Computed values

## NiScZn₄ in Pmma, #51
WC results
average DOS within approximately ±0.4 eV of the Fermi level: 0.490 states/eV per atom

## Au₅Sn₄ in I4/m, #87
PET-OMat-S (machine-learned potential) results
enthalpy of formation: -0.10 eV per atom

## PdPtScZr, thin film exposing the (110) face, about 9 Å thick
PBEsol results
work function: 3.68 eV

## B₂C₂Y in I4/mcm, #140, (101) slab, 10.6 Å film
r²SCAN+D3(BJ) results
average DOS within approximately ±0.2 eV of the Fermi level: 0.183 states/eV per atom

## NiO₆RuSr in P312, #149
TASK results
calculated VBM–CBM gap: 0.00 eV

## Pb6SnSe2Te5 in I4mm, As substituting for Te (site 1 of 5), 20% As
r²SCAN+rVV10 results
remark: doubtful
total magnetization of the cell: 0.226 μ_B
maximum spin magnetic moment on a single atom: 0.140 μ_B

## GaPt₄Sn in P4/mmm, #123, neutral platinum-on-tin antisite defect (Pt_Sn), 24-atom cell
HSE03 results
average DOS within approximately ±0.4 eV of the Fermi level: 0.422 states/eV per atom

## gamma-CMo in P-6m2, #187
r²SCAN+rVV10 results
atomic volume: 10.3 Å³ per atom

## AgGaS₃Zn in Cm, #8, (010) slab, 7.6 Å film
HSE06 results
electron affinity χ: 3.59 eV

## Al₇As₅GaP₃ in Pm, #6, aluminum-site zinc (Zn_Al) (site 6 of 7), 1 in 14
r²SCAN+D3(BJ)-ATM results
energy of substitution: 1.49 eV

## Se₂Te₂TiZr in Pm, #6
rVV10 results
calculated VBM–CBM gap: 0.00 eV

## AgBaBiSe₃ in P2₁/m, #11, (010) slab, 4.3 Å film
PBEsol results
ionization energy: 4.78 eV

## Pd₃Pt₃Rh in R-3, #148, (0001) slab, 9.0 Å film
r2SCAN results
average DOS within approximately ±0.2 eV of the Fermi level: 1.941 states/eV per atom

## Rh₄SiSnZn₂ in P4/mmm, #123, tin-site bismuth (Bi_Sn), 1 in 4
HSE06 results
energy of substitution: 1.57 eV

## HfTaS2Te2 in P3m1, neutral S vacancy (next to 3 Ta), 24-atom cell, from the pure elements
rMS-RPBEl results
remark: doubtful: it includes the strain energy of another functional's geometry
energy of formation: 2.23 eV

## ordered Li₂Te₀.₂₅S₀.₇₅ in Pm-3m, #221
r2SCAN results
unit-cell edge length a: 5.897 Å

## HfSSe₉Sn₄ in Cm, #8
EV93 results
electron effective mass: 0.68 m_e

## Ca₃HfPd₄ in P4/mmm, #123
HSE12 results
remark: doubtful
average DOS within approximately ±0.4 eV of the Fermi level: 0.382 states/eV per atom

## Rh₃W in P6₃/mmc, #194, tungsten-site magnesium (Mg_W), 1 in 6
r²SCAN+SOC results
energy of substitution: -0.33 eV

## NbTe₄ in C2/c, #15, niobium-site cadmium (Cd_Nb), 1 in 6
PBEsol results
unit-cell edge length a: 9.158 Å
cell parameter along the b axis: 9.165 Å
c-axis length: 6.955 Å
⟨d⟩ from the doped site to its 8 NNs: 3.052 Å
volume change per atom: 1.795 %

## RhPt2ZnO6 in Cmmm, Au substituting for Pt, 1 in 6
r2SCAN results
remark: doubtful: two programs disagree under PBEsol
energy of substitution: 2.24 eV

## As₅Ga₇PSb in P1, #1, gallium-site lead (Pb_Ga) (site 3 of 7), 1 in 14
PBEsol+D3 results
calculated energy of the lowest unoccupied state relative to the highest occupied state: 0.000 eV

## Fe₅Sn₇ in I4mm, #107, tin-site indium (In_Sn) (site 1 of 3), 1 in 21
r2SCAN results
average DOS within approximately ±0.4 eV of the Fermi level: 0.511 states/eV per atom
spin polarization P close to the Fermi level: -16.91 %
total magnetization of the cell: 36.79 μ_B
maximum spin magnetic moment on a single atom: 2.721 μ_B

## Ca2PtSi in P21/m
PET-OMAD-S (machine-learned potential) results
atomic volume: 23.7 Å³ per atom

## Zr6MnSn2 in P-62m, neutral Zr vacancy (13-fold site), 27-atom cell, from the pure elements
r²SCAN+SOC results
remark: doubtful: it includes the strain energy of another functional's geometry
energy of formation: 2.51 eV

## Co₂Fe₆Ni₂PdPt in Cm, #8
PBEsol results
magnetization M: 1.71 Bohr magnetons per atom

## S₇SeTaW₃ in Pm, #6, neutral copper interstitial (Cuᵢ), 24-atom cell, from the pure elements
HSE06+D3(BJ) results
remark: doubtful: it includes the strain energy of another functional's geometry
energy of formation: -0.46 eV

## ordered Mg₀.₆₂₅Zn₀.₃₇₅ in P6₃/mcm, #193, neutral hydrogen interstitial (Hᵢ), 32-atom cell
r2SCAN results
max. displacement of host atoms: 0.065 Å

## Ca₃OSi in Imma, #74, oxygen-site carbon (C_O), 1 in 6
SevenNet-0 (machine-learned potential) results
energy of substitution: 7.39 eV

## Ag₃BaSn in I4mm, #107, silver-site copper (Cu_Ag) (5-fold site), 1 in 15
PBEsol results
average DOS within approximately ±0.4 eV of the Fermi level: 0.442 states/eV per atom

## HgSTe₃Zn₃ in P3m1, #156, neutral vacant tellurium site (Va_Te) (next to 3 Hg and 1 Zn), 32-atom cell, from the pure elements
MS0 results
remark: doubtful: it includes the strain energy of another functional's geometry
energy of formation: 1.35 eV

## A15 AuTi₃, gold-site molybdenum (Mo_Au), 12.5% Mo
r2SCAN results
average DOS within approximately ±0.4 eV of the Fermi level: 1.145 states/eV per atom